Simulation summary

compound	space group	case	theory	remark	result	observed
tetragonal SnGeO4	P-42_1m, no. 113	neutral V(Sn) center, 24-atom cell	GGA-PBE	-	computed largest Eg near the Fermi energy 1.105 eV; computed gap between the highest occupied and lowest unoccupied levels 0.000 eV	-
Hg2AsI	R3m	sheet, 3 layers	PBE+D3(BJ)	-	energy of cleavage 0.32 J/m²	-
monoclinic TiWGa6	C2/m, no. 12	-	GGA-PBE	without LO-TO splitting	highest optical phonon frequency at Γ 255 1/cm	-
ScGa2AlO6	Cm	neutral Sc-on-Ga antisite (site 2 of 2), 30-atom cell, from the pure elements	GGA-PBEsol	-	formation energy E_f -3.93 eV	-
WMoSi4	-	(010)-oriented film, about 8 Å thick ({001} on the underlying tetragonal axes), with Ge for the outermost Si	GGA-PBEsol	-	computed energy band gap 0.00 eV	-
orthorhombic InGaAl4P6	C222, no. 21	-	HSE	doubtful: it includes the strain energy of another functional's geometry	mixing energy relative to GaAl2P3 and InAl2P3 in the I-4m2 structure 1.020 meV atom⁻¹	-
tetragonal PtCoCu4Ni2	P4/mmm, no. 123	-	revPBE	-	average DOS within approximately ±0.4 eV of the Fermi level 1.142 states/eV per atom; spin polarization near the Fermi level -50.82 %; maximum spin magnetic moment on a single atom 1.752 μB	-
orthorhombic Sn2S3Se	Imm2, no. 44	neutral S(Se) center, 24-atom cell, from the pure elements	GGA-PBEsol	-	formation energy E_f -0.17 eV	-
Hf3C2N	I4/mmm	neutral Hf vacancy (next to 5 C and 1 N), 30-atom cell, from the pure elements	r²SCAN	doubtful: it includes the strain energy of another functional's geometry	formation energy E_f 7.33 eV	-
PbSe	Cmcm	sheet, 3 layers	HSE06@PBE	-	computed energy band gap 1.43 eV	bulk PbSe (halite, Fm-3m): band gap 0.27 eV
cubic Pd	Fm-3m, no. 225	-	r²SCAN+rVV10	doubtful	average DOS within approximately ±0.4 eV of the Fermi level 1.552 states/eV per atom	-
rhombohedral Ca2TiSnO6	R3, no. 146	-	WC	doubtful: it includes the strain energy of another functional's geometry	mixing energy relative to CaTiO3 and CaSnO3 in the R-3 structure 26.94 meV atom⁻¹	-
rhombohedral Cd2GeSiO6	R3, no. 146	Ga(Si) center, 1 in 4	r²SCAN	-	computed largest Eg near the Fermi energy 2.532 eV; computed gap between the highest occupied and lowest unoccupied levels 0.000 eV	-
orthorhombic TiIrSi2 (010)	Pmc2_1, no. 26	9.3 Å film	optB88-vdW	-	WF 4.98 eV	-
hexagonal SrAgAs	P6_3/mmc, no. 194	neutral As(Ag) center, 24-atom cell	BLYP	-	computed gap between the highest occupied and lowest unoccupied levels 0.091 eV	-
WMoSTe3	P3m1	neutral S-on-Te antisite (site 1 of 3), under +2.4% of biaxial strain in the (0001) plane (on the ordered crystal's own axes), 24-atom cell, from the pure elements	GGA-PBEsol	doubtful: it includes the strain energy of another functional's geometry	formation energy E_f -1.33 eV	-
MgO2	R-3m	-	MACE-MPA-0 (machine-learned potential)	-	average volume per atom 10.5 Å³/atom	-
MoSe2	-	Fe(Mo) center in a sheet, 25% Fe	r²SCAN	-	IP 5.05 eV	-
monoclinic ZrO2 (001)	-	5.3 Å film	GGA-PBE	-	IP 7.03 eV	-
hexagonal WSTe	P-6m2, no. 187	neutral V(S) center, 24-atom cell	GGA-PBE	-	cell spin magnetic moment 0.000 μB; maximum spin magnetic moment on a single atom 0.000 μB	-
tetragonal Li2PtH4	I4/mmm, no. 139	-	GGA-PBE	-	ρ 5.298 g/cc; nearest-neighbor distance averaged over all atoms 1.817 Å; a-axis lattice constant 4.798 Å; c lattice constant 5.801 Å; average distance from Li to its 8 nearest neighbors 2.232 Å	-
triclinic SnGe2CSi8	P1, no. 1	-	GGA-PBEsol	-	E_f 0.18 eV/atom	-
BaPtSi3	I4mm	-	LAK	-	average DOS within approximately ±0.4 eV of the Fermi level 0.297 states/eV per atom	-
triclinic Ge2SnSiO8	P1, no. 1	-	MACE-MPA-0 (machine-learned potential)	-	Hill-averaged shear modulus GH 22.66 GPa; VRH-averaged elastic modulus E 47.52 GPa; maximum zone-centre vibrational frequency of the computational cell 993.9 1/cm; mixing energy relative to GeSiO4 and GeSnO4 in the P21 structure 5.167 meV atom⁻¹	-
NaSrAs	P-62m	neutral Sr vacancy, 27-atom cell	HSE06+D3(BJ)	-	computed largest Eg near the Fermi energy 1.369 eV; computed gap between the highest occupied and lowest unoccupied levels 0.233 eV; maximum spin magnetic moment on a single atom 0.144 μB	-
TiTaGe2Si2	C2	-	GGA-PBEsol	-	a-axis lattice constant 4.868 Å; b-axis length 8.417 Å; c lattice constant 4.979 Å	-
As31Te	R3m	-	GGA-PBEsol	-	a-axis lattice constant 15.17 Å; c lattice constant 10.25 Å	-
orthorhombic MgSiN2	-	neutral V(Mg) center, 32-atom cell, from the pure elements	r²SCAN	doubtful: it includes the strain energy of another functional's geometry	formation energy E_f 6.53 eV	-
monoclinic GaBAl2N2P2	Pm, no. 6	-	GGA-PBEsol	doubtful	static εr 14.1	-
Sn4SeS7	P3m1	sheet, 2 layers	HSE06@PBE	-	computed energy band gap 2.03 eV	-
trigonal GeSiCSn (11-20)	P3m1, no. 156	5.6 Å film	LDA	-	WF 5.05 eV	-
layered hexagonal AlN	P63/mmc	neutral N vacancy, 32-atom cell	B3LYP	-	computed largest Eg near the Fermi energy 2.841 eV; computed gap between the highest occupied and lowest unoccupied levels 0.000 eV	undoped AlN (hexagonal, P63mc): band gap 6.28 eV (0 K)